formula  functional  remark  result
film of amorphous Tm0.9Hf0.1O1.55 on 4H-SiC  r2SCAN with hybrid band edges  a learned potential made the glass; this method failed a lab check: barrier for electrons; 4f levels left out  conduction band offset Ec(Tm0.9Hf0.1O1.55) − Ec(4H-SiC) 0.184 eV
Cmmm Nb5B6(010) on Cmcm BaZnOS(010)  r2SCAN+rVV10  this method failed a lab check: work of separation  work of separation 1.46 J/m^2